First-principles data

With r2SCAN, we obtain for Mn<sub>3</sub>Fe<sub>2</sub>IrSi<sub>6</sub> (space group C2/m, No. 12) an average Fe-site bond length (14 nearest neighbors) of 2.563 Å.